When CdMnNF in P-6m2, #187 (at 5 GPa) is calculated with PBEsol, the mass per unit volume is 5.861 g/cm3, the average nearest-neighbour interatomic distance is 2.217 Å and the average first-shell bond length around the Mn site is 2.217 Å.
When ScGe2GaTe5 in P3m1 is calculated with rev-vdW-DF2, the mass per unit volume is 5.924 g/cm3, the average nearest-neighbour interatomic distance is 2.840 Å, the lattice parameter along the a axis is 4.102 Å, the unit-cell parameter c is 17.27 Å and the ⟨d⟩ from the Ga site to its 6 NNs is 2.974 Å.
We ran PBE on zirconium germanate (ZrGeO4) in I-4m2, #119 and found that its mass per unit volume is 4.916 g/cm3, its average nearest-neighbour interatomic distance is 1.952 Å, its lattice parameter along the a axis is 3.859 Å, its unit-cell parameter c is 10.34 Å and its ⟨d⟩ from the Zr site to its 6 NNs is 2.091 Å.
We ran PBEsol on ordered Ba0.25Ca0.75 in Fm-3m, #225 and found that its mass per unit volume is 2.427 g/cm3, its average nearest-neighbour interatomic distance is 3.854 Å, its lattice parameter along the a axis is 8.900 Å and its ⟨d⟩ from the Ca site to its 8 NNs is 3.854 Å.
When ordered Si0.5Sn0.5 in P-6m2, #187 is calculated with PBE, the mass per unit volume is 4.375 g/cm3, the average nearest-neighbour interatomic distance is 2.504 Å, the lattice parameter along the a axis is 4.273 Å, the unit-cell parameter c is 7.049 Å and the ⟨d⟩ from the Sn site to its 4 NNs is 2.686 Å.
We ran PBEsol on HfNbSi2 in Pmmn, #59 and found that its mass per unit volume is 8.308 g/cm3, its average nearest-neighbour interatomic distance is 2.624 Å, its lattice parameter along the a axis is 3.666 Å, its lattice parameter b is 7.535 Å, its unit-cell parameter c is 4.740 Å and its ⟨d⟩ from the Nb site to its 12 NNs is 2.885 Å.
When zinc-blende boron phosphide is calculated with r2SCAN, the mass per unit volume is 2.968 g/cm3, the average nearest-neighbour interatomic distance is 1.965 Å, the lattice parameter along the a axis is 4.539 Å and the ⟨d⟩ from the P site to its 4 NNs is 1.965 Å. In the lab, BP (F-43m) shows a density of 2.97 g/cm³ (cubic, theoretical density) and a = 4.52 Å (zincblende).
When ordered CoGe0.25Si0.75 in Pm, #6 is calculated with PBE, the mass per unit volume is 6.729 g/cm3, the average nearest-neighbour interatomic distance is 2.299 Å, the lattice parameter along the a axis is 5.391 Å, the lattice parameter b is 2.968 Å, the unit-cell parameter c is 6.054 Å and the interaxial angle β in the conventional cell is 90.12 deg.
When AgBiNb4O12 in P-1 is calculated with PBE, the mass per unit volume is 4.525 g/cm3, the average nearest-neighbour interatomic distance is 1.898 Å, the lattice parameter along the a axis is 5.875 Å, the lattice parameter b is 7.666 Å, the unit-cell parameter c is 7.708 Å and the ⟨d⟩ from the Nb site to its 5 NNs is 1.964 Å.
We ran PBEsol on Ti2S in P-3m1, #164 and found that its mass per unit volume is 4.510 g/cm3, its average nearest-neighbour interatomic distance is 2.380 Å, its lattice parameter along the a axis is 3.268 Å, its unit-cell parameter c is 5.087 Å and its ⟨d⟩ from the S site to its 6 NNs is 2.380 Å. Experimentally, Ti2S (Pnnm) has a density of 4.6 g/cm³.
When Ni6PtIrSi8 in Pm, #6 is calculated with PBEsol, the mass per unit volume is 7.977 g/cm3, the average nearest-neighbour interatomic distance is 2.294 Å, the lattice parameter along the a axis is 5.194 Å, the lattice parameter b is 3.390 Å, the unit-cell parameter c is 11.40 Å and the interaxial angle β in the conventional cell is 90.14 deg.
We ran PBEsol on PZT 50/50 (Pb2ZrTiO6) in Pmm2, #25 (started as Pm) and found that its mass per unit volume is 7.935 g/cm3, its average nearest-neighbour interatomic distance is 2.036 Å, its lattice parameter along the a axis is 4.011 Å, its lattice parameter b is 7.940 Å, its unit-cell parameter c is 4.268 Å and its shortest interatomic distance involving Pb is 2.475 Å.